DFT results

crystal & space group & system & theory & remark & result \\
\hline
a-In–Ga–Zn–O with cation ratio In:Ga:Zn = 3:2:1 & - & O atom (bonded to 4 In at 2.10 to 2.33 Å), quenched structure 6, no defects & DFT-r2SCAN & such values missed their lab check; a learned potential made the glass; the sign means little, as η is near 1 & quadrupole coupling C_Q of ¹⁷O -2.02 MHz; field-gradient asymmetry η 0.91 \\
zinc-blende ZnSe & - & Sn atom occupying a Zn lattice site, total spin moment of 0 μB in the +2 charge state and 1 μB in the +1 charge state & DFT-r2SCAN & such energies were too low in their lab check & vertical emission energy if radiative (electron capture at charge +2) 0.60 eV; vertical photoionization energy (electron release from charge +1) 1.56 eV; vertical emission energy if radiative (hole capture at charge +1) 0.32 eV; vertical photoionization energy (hole release from charge +2) 1.27 eV \\
I loss from adsorbed CH3CH2I to give C2H5* and I* on Mo(110) after preadsorption of 2.3 C5H5 per nm² & - & in-plane cell area 1.75 nm² & harmonic transition-state theory on optB88-vdW//rev-vdW-DF2 & the same calculation in rev-vdW-DF2 missed its lab check on clean surfaces' barriers & log10 of the forward rate constant in s⁻¹ (200 °C) 10.4; log10 of the forward rate constant in s⁻¹ (300 °C) 10.9; log10 of the forward rate constant in s⁻¹ (400 °C) 11.2; log10 of the backward rate constant in s⁻¹ (300 °C, per site at unit coverages) -6.5 \\
pristine anatase TiO2(101) & - & surface Ti atom (bonded to 5 O, and to C of the adsorbate; 0.4 Å below the adsorbate-free surface's top heavy atom; one of 2 alike) beside the adsorbed product of the step AlMe2* → AlMe* + Me* (earlier: AlMe3 monomer dissociates at its bond to Me), surface concentration Γ = 0.86 nm⁻² & r2SCAN on r2SCAN+rVV10 geometries & the product may have lower forms & Bader charge of Ti (ground state) 2.20 e; Bader charge of Ti (with the core hole, counting its charge) 1.98 e; range of the initial-state Ti 2p3/2 shifts over the like atoms (highest less lowest) 0.24 eV \\
wurtzite GaN & P63mc & B on Ga's site next to a vacancy of N, charge +3, Cs symmetry, local vibrational mode: the 8th highest of 9, in a phonon gap & DFT-r2SCAN & its lab check passed, but had no case like this & harmonic wavenumber 422 cm-1; harmonic wavenumber (¹⁰B in place of ¹¹B at the defect's B) 426 cm-1 \\
hexagonal La2O3 & P-3m1 & Si atom occupying a La lattice site complexed with a Zr atom occupying a La lattice site, charge +2, C1 but nearly Cs symmetry, local vibrational mode: the 2nd highest of 4 found about its light atoms & DFT-r2SCAN & its lab check passed, but had no case like this & harmonic wavenumber 831 cm-1; harmonic wavenumber (³⁰Si in place of ²⁸Si at the defect's Si) 820 cm-1 \\
α-quartz SiO2 & P3221 & Hf atom occupying a Si lattice site complexed with a native O interstitial, ground-state structure at each charge state q & DFT-r2SCAN & not checked against measurements & relaxation volume (charge -1, Fermi level at the valence band top) 31.6 Å³; relaxation volume (charge -1, Fermi level at the conduction band bottom) 16.7 Å³ \\
bare Co(0001) substrate & - & ordered monolayer of the carboxylic acid C13H10O2 (R-COOH → RCOO* + ½ H2, R = biphenyl-4-yl), coverage 4.76 molecules nm⁻², 2 per surface cell & r2SCAN+rVV10 on rev-vdW-DF2 geometries & not checked against measurements & reaction energy per molecule (from the uncoated surface and the gas, negative if favourable) -1.82 eV; work function of the uncoated surface 5.13 eV \\